Simulation summary

We ran PBEsol ΔSCF on r2SCAN+rVV10 geometries on a surface Ti atom (bonded to H and 8 Si, and to Si of the adsorbate; level with the adsorbate-free surface's top heavy atom) beside reacted SiH2Cl2 (split into SiH2 (on Si and Ti) and 2 × Cl (on Ti)) on pristine C54 TiSi2(001) (θ = 0.64 nm⁻²) (remark: its lab check passed, but had no case like this; the thin slab distorts; the surface is metastable, as it has a lower form; other products may be lower) and found that its binding energy offset of the titanium 2p3/2 photoemission peak from the substrate's own peak is 0.43 eV.

We ran ωB97X-D3(BJ) on the gas-phase oxidative addition CoCp(CO) + SiH2Cl2 → Co(SiH2Cl)CpCl(CO) and found that its standard entropy of activation at 298 K (p° = 1 bar) on the triplet surface with respect to infinitely separated reactants is -170.8 J/(mol K) and its ΔZPE‡ relative to separated reactants (triplet path) is 0.6 kJ mol⁻¹.

We ran DD-PBE0 on HSE06 geometries on a vacancy of O next to a vacancy of Zr in monoclinic ZrO2 [P21/c] (charge -3, spin 1/2, on the O site with 3 Zr at a mean 2.09 Å, about C1 symmetry, nucleus: O with 2 Zr at 1.94 to 1.95 Å, 3.66 Å from the atom with the most spin) and found that its isotropic ¹⁷O hyperfine constant A_iso is -4.98 MHz, its A_dip(¹⁷O) (A∥ = A_iso + 2A_dip) is -1.04 MHz, its CQ(¹⁷O) is 1.40 MHz and its N↑ − N↓ in the atom's Voronoi cell is 0.022 electrons.

When an In atom (in CH3In; bonded to C, and to Ta of the surface) of reacted InMe3 (split into CH3In (on Ta) and 2 × CH3 (on Ta)) on distorted form of the adsorbate-free c-TaN(100) surface (θ = 0.65 nm⁻²) is calculated with r2SCAN on r2SCAN+rVV10 geometries (remark: the thin slab distorts; the surface is metastable, as it has a lower form; other products may be lower), the net Bader charge of the indium atom in the ground state is 0.65 e, the Bader charge of In with the core hole (hole charge included) is 0.62 e and the adsorbate's uptake of Bader electrons in response to core ionisation (overstates the charge transfer) is 1.00.

We ran rev-vdW-DF2 on substitutional Ag at the Al site 2.5 Å below the Al/Sc-terminated Al3Sc(111) surface (remark: this method missed its lab check on pure metals) and found that its ΔE_sub (Ag from Ag(s), Al to Al(s)) is 0.45 eV and its E_segr from a like site at 4.9 Å depth to this site (negative if exothermic) is 0.16 eV.

When the reaction of [MoO2(OH)2(H2O)] with C2H2O4 in water to give [MoO2(C2O4)(H2O)2] and H2O (ligand, in any protonation state: oxalate) is calculated with PBE0-D3(BJ)/SMD//B3LYP-D4 with 12 explicit outer waters (remark: not checked against measurements, and ωB97M-V/SMD's mean absolute error on binding constants is 1.8 log units), the log_10 K (25 °C) is 4.8.

We ran rev-vdW-DF2 on an ordered monolayer of the alcohol C10H5F17O (R-OH → RO* + H*, R = 1H,1H,2H,2H-perfluorodecyl, H* on a surface anion) on uncoated Cu2O(111) substrate (remark: not checked against measurements; a non-stoichiometric surface may be more stable; a small difference, which magnifies errors; at one density or more, protons moved, so the layer isn't quite the equation's product; at one density or more, includes a rearrangement of the surface; at one density or more, the reference surface relaxed to a lower form) and found that its reaction energy ΔEr per molecule inserted into the monolayer (from 1.61 to 2.15 molecules/nm², negative if downhill) is -1.6 eV.

When the gas-phase ion-pair formation e⁻ + AlH2(tBu) → AlH2⁻ + tBu⁺ + e⁻ is calculated with CCSD(T)//ωB97X-D3(BJ) (remark: not checked against measurements), the thermochemical threshold at 0 K is 8.64 eV.

We ran rev-vdW-DF2//PBE0-D3(BJ) on the gas-phase reaction AlHCl2 → AlCl + HCl (remark: the same calculation in ωB97M-V missed its lab check) and found that its enthalpy of reaction at 298 K is 197.5 kJ mol⁻¹.

When an In atom (bonded to 5 O; to 6 O without the defect; 2.47 Å from the defect) at an O vacancy holding two H (charge +2; as one H on metal and a hydroxyl; the missing O was bonded to 2 In, 1 Ga and 1 Zn; nearest metals Ga at 1.9 Å, Zn at 2.1 Å, In at 2.3 Å, In at 2.5 Å and Zn at 3.3 Å) in non-crystalline InGaZnO4 formed by cooling at 3 kelvin per picosecond is calculated with r2SCAN meta-GGA (remark: such values missed their lab check, which had only other elements; a learned potential made the glass), the QCC C_Q for In-115 is -257 MHz and the ηQ is 0.61.

When CH3N(CH2)CH2C(CH3)(O)O adsorbed on the Cu (111) facet is calculated with r2SCAN+rVV10//rev-vdW-DF2 (remark: the same calculation in rev-vdW-DF2 missed its lab check), the formation energy referenced to gas-phase CH4, NH3, H2O and H2 is 5.86 eV.

We ran DFT-LDA on t-phase (P42/nmc) ZrO2 with Ce dopants on 6.25% of cation sites filling adjacent cation planes in turn, planes normal to b in the polar phase (unstrained Zr30Ce2O64 supercell) (remark: not checked against measurements) and found that its ⟨ε∞⟩ is 5.75.

We ran r2SCAN molecular dynamics on the recoil ejection of Br from the surface of Si(100)-(2×1) surface with all dimers doubly occupied by Br (one per dimer atom) (Br recoil perpendicular to and away from the surface, outermost site, 1 Br–Si surface bond, cell area 1.18 nm², 0 K) (remark: this method missed its lab check on differences between elements' cohesive energies; from the kinematics of one elastic head-on hit from behind, so not a sputtering threshold) and found that its incident He ion energy Ei at which T_max reaches the recoil threshold is 26.3 eV, its incident Ne ion energy Ei at which T_max reaches the recoil threshold is 7.42 eV, its incident Ar ion energy Ei at which T_max reaches the recoil threshold is 5.38 eV, its incident Kr ion energy Ei at which T_max reaches the recoil threshold is 4.78 eV, its incident Xe ion energy Ei at which T_max reaches the recoil threshold is 5.08 eV and its critical electron-beam energy for recoil ejection is 152 keV.

When the gas-phase reaction TiF2(OH)2 → TiF2(OH) + OH is calculated with a collision-limit estimate on ωB97M-V//PBE0-D3(BJ) (remark: not checked against measurements), the upper limit of log10 k∞ (k∞ in s⁻¹) at 200 °C is -29.6, the upper limit of log10 k∞ (k∞ in s⁻¹) at 300 °C is -21.4 and the upper limit of log10 k∞ (k∞ in s⁻¹) at 400 °C is -15.7.

We ran LDA on r2SCAN+rVV10 geometries on a freestanding (100)-oriented tetragonal Hf0.5Zr0.5O2 (P42/nmc) thin film with a thickness of 8 cation layers (indices defined for lattice constants 3.6, 3.6, 5.2 Å, hafnium and zirconium occupying alternate planes, double-sided adsorption with 3 H2O per side in a 37 Å² cell) (remark: the same calculation in r2SCAN+rVV10 missed its lab check; it may have no barrier to the lower form; rough, as the bare film leaves this phase; only metastable) and found that its E_ads per H2O on the clean slab (negative if exothermic) is -1.537 eV.

When an added Si atom (bonded to 4 Si at 2.17 to 2.24 Å; 1.1 Å into the 4H-SiC from the interface at the Si face (0001) of 4H-SiC) at Si on C's site (charge 0; 1.1 Å into the 4H-SiC from the interface at the Si face (0001) of 4H-SiC) in a stack of 4H-SiC/SiO2 heterostructure formed on the polar faces is calculated with HSE06 ΔSCF (remark: atoms' shifts narrowly missed their lab check; one small model of the interface; the frozen core made Si's shifts 12% too large in test molecules), the Si 2p core-level shift (CLS) referenced to the average binding energy inside the 4H-SiC with the defect absent is -2.73 eV.

When a Si vacancy near the interface of SiO2 on Si(001) under 1.5% biaxial tension (2.1 Å on the Si side of interface 1, site bonded to 4 Si atoms) is calculated with HSE06 hybrid DFT (remark: one site in one model; one charge is only metastable; the defect moves or rebonds away from this site; includes a wider rearrangement of the stack; a lower state of another sort isn't counted; this method missed its lab check), the (0/-1) charge transition level above the Si VBM is 1.05 eV, the separation of the Si conduction-band bottom from the 0/-1 charge-state transition level, E_CBM − ε is -0.18 eV, the thermodynamic charge-state transition energy (0/-1) measured from the valence band top of amorphous SiO2 is 4.57 eV, the separation between the amorphous SiO2 conduction-band edge and the 0/-1 trap level, EC − Et is 2.91 eV, the (-1/-2) charge transition level above the Si VBM is 1.08 eV and the separation of the Si conduction-band bottom from the -1/-2 charge-state transition level, E_CBM − ε is -0.21 eV.

When rocksalt-structured ZnO with substitutional Ca at a cation fraction of 33.3% (relaxed lattice parameters and positions (zero stress), one Zn32Ca16O48 SQS, no configurational averaging) is calculated with r2SCAN meta-GGA (remark: not checked against measurements), the a lattice parameter is 4.459 Å.

We ran transition-state theory on rev-vdW-DF2//r2SCAN+rVV10 on the reaction Ru(tmm)(CO)3 → C7H5O3Ru* + H* (by C-H scission; Ru(tmm)(CO)3 = tricarbonyl(trimethylenemethane)ruthenium) at a full inhibitor layer of butanal (bound by butanal → C4H7O* + ½ H2; 4.0 per nm²), less one molecule per cell, on clean W(110) (supercell area 1.48 nm², p_gas = 10 Pa) (remark: not checked against measurements; from a constrained structure, not a true saddle; no path to this product was searched; the inhibitors move aside, over an unknown barrier; the top may be a constrained point on the way into the layer; with estimated vibrations) and found that its log10 of the site-normalized net reaction rate in s⁻¹ at 150 °C, with competing channels neglected is -8.3, its log10 of the site-normalized net reaction rate in s⁻¹ at 250 °C, with competing channels neglected is -7.5 and its log10 of the site-normalized net reaction rate in s⁻¹ at 350 °C, with competing channels neglected is -6.9.

When the gas-phase dissociative ionization e⁻ + ScMe2 → ScMe⁺ + CH3 + 2 e⁻ is calculated with B2GP-PLYP-D3(BJ)//ωB97X-D3(BJ) (remark: not checked against measurements), the thermochemical threshold at 0 K is 8.76 eV.

When substitutional Sb on the Rh site 0.5 Å below the Si-terminated (011) surface of MnP-type RhSi (b < a < c setting, Sb relaxes off-site) is calculated with BEEF-vdW on rescaled rev-vdW-DF2 geometries (remark: the same calculation in rev-vdW-DF2 missed its lab check on pure metals; metastable, as the impurity lies lower away from the site), the E_form(Sb_Rh) with respect to SbH3(g) − 3/2 H2(g) and solid Rh is 0.16 eV.

When the reaction P (adatom) + Si (top layer) → P (top layer) + Si (adatom) (an adatom's exchange into the top layer) on clean silicon (001) surface with a 2×1 reconstruction (in-plane supercell area 2.36 nm²) is calculated with transition-state theory on rev-vdW-DF2//r2SCAN+rVV10 (remark: not checked against measurements; a bare dimer is flat rather than buckled in some state; a lower path may exist; a structure isn't fully relaxed; its electronic state is in doubt; the path was followed in a higher electronic state), the decadic logarithm of the kinetic constant for passing over the barrier, k in s⁻¹, at 400 °C is 0.5, the decadic logarithm of the kinetic constant for passing over the barrier, k in s⁻¹, at 600 °C is 3.3, the decadic logarithm of the kinetic constant for passing over the barrier, k in s⁻¹, at 800 °C is 5.1 and the decadic logarithm of the kinetic constant for passing over the barrier, k in s⁻¹, at 1000 °C is 6.4.

We ran r2SCAN+rVV10 on a Pca2_1 HfO2 (100) slab in vacuum (6 cation layers) (polar axis ∥ c, 2 O removed and 2 NH put in instead at each surface of a 25 Å² cell) (remark: not checked against measurements; sensitive to the arrangement of H) and found that its magnitude of the vacuum potential step across the slab is 0.00 eV and its shift in bulk-based ionization potential from the bare-slab value (averaged over both surfaces) is -2.13 eV.

We ran PBEsol + Boltzmann transport with a constant mean free path on Al2Li3 [R-3m, #166] (cell and coordinates from the r²SCAN meta-GGA) (remark: the same calculation in r2SCAN missed its lab check) and found that its ordinary RH (B ∥ a, B → 0, 295 K) is 2.40 ×10⁻¹⁰ m³/C, its low-field ordinary Hall coeff. (295 K, B ∥ c, n-type negative) is 6.50 ×10⁻¹⁰ m³/C and its orientationally averaged weak-field ordinary Hall coefficient at 295 K is 3.76 ×10⁻¹⁰ m³/C.

We ran HSE06 hybrid DFT on substitutional Se on the S site in freestanding 1T-SnS2 monolayer (remark: such sites, shapes and spins missed their lab check) and found that its net spin magnetic moment (q = 0) is 0.0 μ_B, its shortest Se–Sn bond length, charge state 0 is 2.68 Å and its QB(Se) at q = 0 is -0.70 e.

When surface decomposition of SiF2I* to SiFI* + F* on the Si termination of tetragonal-phase WSi2(112) is calculated with rev-vdW-DF2 (remark: not checked against measurements), the ΔE_rxn (species adsorbed separately) is -0.28 eV.

We ran r2SCAN-D4//ωB97X-D3(BJ) on the gas-phase ligand exchange AlH(CH3)2 + SiH3N(CH3)2 → AlH(N(CH3)2)(CH3) + SiH3CH3 (remark: not checked against measurements) and found that its Δ‡H at 298 K (singlet PES, referenced to separated reactants) is -2.9 kJ mol⁻¹.

When Be on Si's site in 3C-SiC [F-43m] (charge -1, 1 unpaired electron, no free-carrier scattering) is calculated with r2SCAN + T-matrix and Boltzmann transport (remark: this method missed its lab check on dopants that give free carriers; the defect's scattering is probably a little low; leaves out scattering by the defect's spin or reorientation; may not be converged in the phonon mesh), the κph (T = 300 K, n_def = 1 × 10¹⁷ cm⁻³) is 504 W m⁻¹ K⁻¹, the lattice thermal conductivity at 300 K for a defect concentration of 1 × 10¹⁸ cm⁻³ is 499 W m⁻¹ K⁻¹, the κ_lat(300 K) at a defect concentration of 1×10¹⁹ cm⁻³ is 455 W m⁻¹ K⁻¹, the lattice contribution to the thermal conductivity at 300 K with 1 × 10²⁰ defects per cm³ is 290 W m⁻¹ K⁻¹ and the lattice thermal conductivity at 300 K for a defect concentration of 1 × 10²¹ cm⁻³ is 122 W m⁻¹ K⁻¹.

When [Hf(HPO4)(OH)2(H2O)3](aq) (pentagonal bipyramidal, singlet, ligand bound by 2 phosphoryl O, protonated at phosphoryl O; ligand, in any protonation state: phosphate) is calculated with ωB97M-V/SMD//B3LYP-D4 with no outer waters, the Hf partial atomic charge (IAO) is 1.71 e, the intrinsic atomic orbital (IAO) charge of the HPO4 ligand is -1.35 e, the IAO group charge averaged over the water ligands is 0.19 e, the average IAO charge per hydroxide ligand is -0.47 e and the intrinsic atomic orbital (IAO) charge of the most positive hydrogen is 0.444 e.

We ran DFT (PBEsol) on a single Ti adatom at a type-A step edge (square microfacet) of Ru(0001) and found that its distance to the closest Ru atom at the foot of the step is 2.42 Å, its net Bader charge at the bottom of the step is 1.12 e and its size of the Hirshfeld local spin moment at the step foot is 0.00 μ_B.

When an In atom (bonded to 5 O and 1 H; to 5 O without the defect; 1.96 Å from the defect) at interstitial H (charge -1; as H on metal; nearest metals Zn at 1.6 Å, In at 2.0 Å, Zn at 2.3 Å, Zn at 2.8 Å and In at 3.3 Å) in amorphous In-Zn oxide (In:Zn = 1:2) is calculated with r2SCAN meta-GGA (remark: such values missed their lab check, which had only other elements; a learned potential made the glass; usually not the lowest form at this charge), the QCC C_Q for In-115 is 156 MHz and the ηQ is 0.55.

When an unsupported 1.78-nm-thick nanosheet with (0001) faces, made of Co [P63/mmc, #194] (9-layer slab at 300 K, current in the [11-20] direction) is calculated with RPBE on rescaled PBEsol geometries (remark: not checked against measurements), the ballistic Landauer conductance per unit width at μ − EF = -0.2 eV is 24.8 G₀/nm, the ballistic Landauer conductance per unit width at μ − EF = -0.1 eV is 25.6 G₀/nm, the ballistic Landauer conductance per unit width at μ − EF = +0.1 eV is 26.5 G₀/nm and the ballistic Landauer conductance per unit width at μ − EF = +0.2 eV is 27.7 G₀/nm.